Simulation summary

formula; case; functional; remark; ⁶⁷Zn NQCC (C_Q) [MHz]; EFG tensor asymmetry
a-Ga-Zn-O (cation ratio Ga:Zn = 1:5); "Zn atom (bonded to 3 O and 1 H; to 4 O without the defect; 1.74 Å from the defect) at an O vacancy holding one H (charge -1; as H on metal; the missing O was bonded to 1 Ga and 3 Zn; nearest metals Ga at 1.6 Å, Zn at 1.7 Å, Zn at 2.1 Å, Zn at 2.2 Å and Zn at 3.0 Å)"; DFT-r2SCAN; "such values missed their lab check; a learned potential made the glass; it may ionize in a larger cell; metals trap two of the electrons, and in HSE06 such forms are almost never as stable as charge +1"; 32.1; 0.57